Computed values

Ca7Mg2N5S [P1], dopants far apart by PBEsol+D3(BJ) (remark: doubtful: it includes the strain energy of another functional's geometry) -> interaction energy of the pair (negative for attraction) 0.039 eV
Cu5Ge2P13Si10 [Cm], dopants far apart by PET-OMat-S (machine-learned potential) -> interaction energy of the pair (negative for attraction) -0.109 eV
Ni8PtSi3 [P1], dopants far apart by r²SCAN+SOC (remark: doubtful: it includes the strain energy of another functional's geometry) -> interaction energy of the pair (negative for attraction) -0.240 eV
BeSe8 [P1], far pair by HSE06+D3(BJ) (remark: doubtful: it includes the strain energy of another functional's geometry) -> interaction energy of the pair (negative for attraction) -0.951 eV
AsNb5Te2 [P1], middle dopant–dopant configuration by r²SCAN-L (remark: doubtful: it includes the strain energy of another functional's geometry) -> interaction energy of the pair (negative for attraction) -0.552 eV
Br3F3InO3Sn5 [P1], middle dopant–dopant configuration by OFR2 (remark: doubtful: it includes the strain energy of another functional's geometry) -> interaction energy of the pair (negative for attraction) -0.521 eV
Al4O2PbTi11 [Pm], near pair by r²SCAN+rVV10 (remark: doubtful: it includes the strain energy of another functional's geometry) -> interaction energy of the pair (negative for attraction) -0.117 eV
Bi2Ca15Sr3Te16 [P1], near pair by PBEsol (remark: doubtful) -> interaction energy of the pair (negative for attraction) -0.652 eV
As14Au2Te19 [P1], middle pair by rVV10 (remark: doubtful: the cells may differ in a second way, such as a distortion that only some of them made, so their differences needn't come from the stated change) -> interaction energy of the pair (negative for attraction) -0.285 eV
Ge5PbRh8Si2 [P1], near pair by PET-MAD-S 1.6 (machine-learned potential) (remark: doubtful: the cells may differ in a second way, such as a distortion that only some of them made, so their differences needn't come from the stated change) -> interaction energy of the pair (negative for attraction) 0.026 eV
AsHf2S7TiZr [P1], middle dopant–dopant configuration by TM (remark: doubtful: it includes the strain energy of another functional's geometry) -> interaction energy of the pair (negative for attraction) -0.144 eV
MoNb8Rh7 [Fmmm], near pair by r²SCAN (remark: doubtful) -> interaction energy of the pair (negative for attraction) -0.219 eV
Ag4Ca5Ga2La [P4/mmm], middle dopant–dopant configuration by r²SCAN (remark: doubtful) -> interaction energy of the pair (negative for attraction) -0.040 eV
CaPd7Ta8 [Amm2], dopants far apart by HSE06 (remark: doubtful: it includes the strain energy of another functional's geometry) -> interaction energy of the pair (negative for attraction) -0.720 eV
Hf14Ir19Pd2Sc14 [P1], dopants far apart by r²SCAN (remark: doubtful: the cells may differ in a second way, such as a distortion that only some of them made, so their differences needn't come from the stated change) -> interaction energy of the pair (negative for attraction) -0.101 eV
Pd7SnTe8 [P3m1], near pair by r²SCAN+SOC (remark: doubtful: it includes the strain energy of another functional's geometry) -> interaction energy of the pair (negative for attraction) -0.253 eV